First-principles data

Li2YLuSeS3 [No. 6] by LDA (remark: doubtful) => electron effective mass 0.44 electron masses
AgCd2GaSe4 [No. 121] by r²SCAN+D3(BJ)-ATM => electron effective mass 0.10 electron masses
InGa3Al4As8 [No. 160] by PBEsol => electron effective mass 0.06 electron masses
Cu2HgSiSe2Te2 [No. 5] by HSE06 => electron effective mass 0.10 electron masses
KNbS2 [No. 187] by PBEsol => electron effective mass 0.84 electron masses
BiRhBr6 [No. 5] by HSE06+D3(BJ) => electron effective mass 1.15 electron masses
CaSb2TiO6 [No. 146] by PBEsol (remark: doubtful) => electron effective mass 2.73 electron masses
GaB2P3 [No. 156] by HSE06 => electron effective mass 0.32 electron masses
Sn2Cl3Br [Cmcm] by rVV10 (remark: doubtful) => electron effective mass 0.63 electron masses
Mg2CdZnSe2S2 [No. 5] by TASK => electron effective mass 0.26 electron masses
NaGaPH [No. 156] by r2SCAN => electron effective mass 0.31 electron masses
K4NiSb2S8 [P-1] by BEEF-vdW (remark: doubtful) => electron effective mass 1.73 electron masses
CsAuPbTe2 [Cmme] by PBEsol (remark: doubtful: the gap is so narrow that the bands may be inverted) => electron effective mass 0.42 electron masses
ScGe2TaO8 [I-4m2] by SCAN => electron effective mass 1.33 electron masses
Ir4Sb3AsSe4 [No. 146] by r2SCAN => electron effective mass 0.36 electron masses
Mg4Se3Te [No. 8] by r2SCAN => electron effective mass 0.22 electron masses
NaCaHgSb [F-43m] by r2SCAN => electron effective mass 0.19 electron masses
BeCd4SeTe4 [Imm2] by LDA => electron effective mass 0.07 electron masses
Ca2Ti2SnO8 [No. 12] by r2SCAN (remark: doubtful) => electron effective mass 2.23 electron masses
LaCu4In [F-43m] by HSE06 => electron effective mass 1.18 electron masses
GaInAl2O6 [No. 164] by r²SCAN+rVV10 => electron effective mass 0.30 electron masses
RbKTl2BrCl3 [Pm] by r2SCAN => electron effective mass 0.49 electron masses
CaMgSF2 [P4mm] by AM05 => electron effective mass 0.41 electron masses
Mg2Pb2SnS5 [R3m] by optB86b-vdW => electron effective mass 0.31 electron masses